Simulation summary

cubic In2PtLi (space group Fm-3m), r2SCAN structure by r²SCAN => ballistic conductance per unit area across the (001) plane 0.637 ×10¹⁵ S/m², ballistic conductance per unit area across the (110) plane 0.615 ×10¹⁵ S/m², ballistic conductance per unit area across the (111) plane 0.644 ×10¹⁵ S/m²
Ni3Ti-type Pt3Hf, r2SCAN structure by GGA-PBEsol => ballistic conductance per unit area across the (0001) plane 0.130 ×10¹⁵ S/m², ballistic conductance per unit area across the (10-10) plane 0.0798 ×10¹⁵ S/m², ballistic conductance per unit area across the (11-20) plane 0.0801 ×10¹⁵ S/m², ballistic conductance per unit area across the (10-11) plane 0.0939 ×10¹⁵ S/m²
tetragonal Ni2LaGe2 (space group I4/mmm), r2SCAN structure by LAK => ballistic conductance per unit area across the (001) plane 0.664 ×10¹⁵ S/m², ballistic conductance per unit area across the (100) plane 0.614 ×10¹⁵ S/m², ballistic conductance per unit area across the (110) plane 0.597 ×10¹⁵ S/m², ballistic conductance per unit area across the (101) plane 0.664 ×10¹⁵ S/m², ballistic conductance per unit area across the (111) plane 0.632 ×10¹⁵ S/m²
CaIrSn2 (space group Cmcm), r2SCAN structure, axes a < c < b by GGA-PBEsol => ballistic conductance per unit area across the (111) plane 0.415 ×10¹⁵ S/m²
tetragonal SnSrP (space group P4/nmm), r2SCAN structure by r²SCAN with spin–orbit coupling (remark: without dispersion, so weakly bound layers or chains may lie too far apart) => ballistic conductance per unit area across the (001) plane 0.144 ×10¹⁵ S/m², ballistic conductance per unit area across the (100) plane 0.335 ×10¹⁵ S/m², ballistic conductance per unit area across the (110) plane 0.313 ×10¹⁵ S/m², ballistic conductance per unit area across the (101) plane 0.308 ×10¹⁵ S/m², ballistic conductance per unit area across the (111) plane 0.302 ×10¹⁵ S/m²
TiRuGe (space group Ima2), r2SCAN structure, axes c < a < b by GGA-PBEsol => ballistic conductance per unit area across the (001) plane 0.136 ×10¹⁵ S/m², ballistic conductance per unit area across the (100) plane 0.255 ×10¹⁵ S/m², ballistic conductance per unit area across the (010) plane 0.108 ×10¹⁵ S/m², ballistic conductance per unit area across the (110) plane 0.233 ×10¹⁵ S/m², ballistic conductance per unit area across the (101) plane 0.205 ×10¹⁵ S/m², ballistic conductance per unit area across the (011) plane 0.138 ×10¹⁵ S/m²
orthorhombic In3Au3Sr (space group Pmmn), r2SCAN structure, axes a < b < c by r²SCAN with spin–orbit coupling => ballistic conductance per unit area across the (001) plane 0.312 ×10¹⁵ S/m², ballistic conductance per unit area across the (100) plane 0.464 ×10¹⁵ S/m², ballistic conductance per unit area across the (010) plane 0.372 ×10¹⁵ S/m², ballistic conductance per unit area across the (110) plane 0.446 ×10¹⁵ S/m², ballistic conductance per unit area across the (101) plane 0.440 ×10¹⁵ S/m², ballistic conductance per unit area across the (011) plane 0.353 ×10¹⁵ S/m²
Zr5GeSb3 (space group P63/mcm), r2SCAN structure by r²SCAN with spin–orbit coupling => ballistic conductance per unit area across the (0001) plane 0.354 ×10¹⁵ S/m², ballistic conductance per unit area across the (10-10) plane 0.246 ×10¹⁵ S/m², ballistic conductance per unit area across the (11-20) plane 0.248 ×10¹⁵ S/m², ballistic conductance per unit area across the (10-11) plane 0.320 ×10¹⁵ S/m²